Simulation summary

With GAM, we obtain for cubic Hf4AgAu3Cu16 in P-43m (remark: doubtful: it includes the strain energy of another functional's geometry) an enthalpy of mixing ΔH_mix from the F-43m end members HfAuCu4 and HfAgCu4 of -0.459 meV/atom.